According to LAK on r2SCAN geometries, a Ga atom (bonded to 4 O at 1.79 to 1.89 Å) (the lower in coupling of 2 such) in amorphous Ga-Zn oxide (Ga:Zn = 5:1) (defect-free, quenched sample 6) (remark: such values missed their lab check; a learned potential made the glass) has a quadrupole interaction constant C_Q of the ⁷¹Ga nucleus of -21.5 MHz.